Computed values

Q: What does AK13 give for BiInKCs (space group #160) (at p = 1 GPa)?
A: The mean electron effective mass is 0.59 m_e.

Task: estimate the PBEsol result for Hf3Cd2O8 (space group #12).
Answer: mean electron effective mass 0.40 m_e

Task: estimate the HSE06 result for MgSiN2 (space group #8) (in the MgGeN2 lattice).
Answer: mean electron effective mass 0.30 m_e

Task: estimate the AM05 result for LiKCsSb (space group #11).
Answer: mean electron effective mass 0.17 m_e

Task: estimate the rev-vdW-DF2 result for Ge6SnSe8 (space group #148) (remark: doubtful: the gap is so narrow that the bands may be inverted).
Answer: mean electron effective mass 0.79 m_e

Task: estimate the HSE06 result for Al2ZnO4 spinel.
Answer: mean electron effective mass 0.37 m_e

Q: What does mTASK give for BiLi9Sb2 (space group #71) (+1.5% isotropic strain within the (001) plane)?
A: The mean electron effective mass is 0.39 m_e.

Q: What does WC give for Pb2KCsAs2 (space group #156)?
A: The mean electron effective mass is 1.36 m_e.

Q: What does HSE06 give for Ag2SrSiTe4 (space group #23)?
A: The mean electron effective mass is 0.33 m_e.

Task: estimate the MS-PBEl result for SbInO3 (space group #62).
Answer: mean electron effective mass 0.69 m_e

Q: What does r²SCAN+rVV10 give for CrBrI2 (space group #38) (remark: not the ground state; doubtful)?
A: The mean electron effective mass is 0.76 m_e.

Task: estimate the PBEsol result for MnBa2P2O8 (space group #12) (+0.8% isotropic strain within the (001) plane).
Answer: mean electron effective mass 1.85 m_e

Task: estimate the vdW-DF2 result for orthorhombic perovskite NbKO3.
Answer: mean electron effective mass 0.57 m_e

Task: estimate the optB88-vdW result for Al3GaB2N6 (space group #156) (at p = 10 GPa) (remark: doubtful).
Answer: mean electron effective mass 0.71 m_e

Q: What does r2SCAN give for Ga4GeSb2Se (space group #121)?
A: The mean electron effective mass is 0.03 m_e.

Q: What does optB88-vdW give for Al2GeSe (space group #122)?
A: The mean electron effective mass is 0.10 m_e.

Q: What does r2SCAN give for Ga7NP6 (space group #119)?
A: The mean electron effective mass is 0.19 m_e.

Task: estimate the HISS result for Na2SiMoN4 (space group #82).
Answer: mean electron effective mass 1.80 m_e

Q: What does mBJ give for MnTiHfPb3O9 (space group #156)?
A: The mean electron effective mass is 1.20 m_e.

Q: What does PBEsol give for layered perovskite Nb2Sr2O7 (space group #36) (uniaxial [100] strain of -3%, laterally clamped)?
A: The mean electron effective mass is 1.06 m_e.

Task: estimate the PBEsol result for BiCaPO6 (space group #149).
Answer: mean electron effective mass 0.45 m_e

Q: What does rSCAN give for CoCdCsH6 (space group #149) (at p = 3 GPa)?
A: The mean electron effective mass is 1.16 m_e.

Q: What does HSE06+D3 give for C14H4S12 (space group #4) (remark: doubtful)?
A: The mean electron effective mass is 2.97 m_e.

Q: What does HSE12s+SOC give for Pb2LiNaS3 (space group #8)?
A: The mean electron effective mass is 0.39 m_e.

Q: What does optB88-vdW give for C28H10F8S4 (space group P21/c) (remark: doubtful: the result may owe much to the strain of another method's geometry)?
A: The mean electron effective mass is 4.48 m_e.

Task: estimate the optB86b-vdW result for C2H6N10O2 (space group P-1) (+1% biaxial strain in the (001) plane) (remark: doubtful).
Answer: mean electron effective mass 3.68 m_e

Q: What does r2SCAN give for SnCs2F2Br2Cl2 (space group #69)?
A: The mean electron effective mass is 0.62 m_e.

Q: What does r2SCAN give for MoCs2OCl5 (space group #107)?
A: The mean electron effective mass is 2.20 m_e.

Task: estimate the PBEsol result for ZnCaGe2O6 (space group #148).
Answer: mean electron effective mass 0.37 m_e

Q: What does r2SCAN give for Hf3Y4Ge3O18 (space group #8) (remark: doubtful)?
A: The mean electron effective mass is 0.70 m_e.

Task: estimate the r2SCAN result for AlYGeO5 (space group #55).
Answer: mean electron effective mass 0.49 m_e

Q: What does PBEsol give for InGa5Al2As8 (space group C2)?
A: The mean electron effective mass is 0.04 m_e.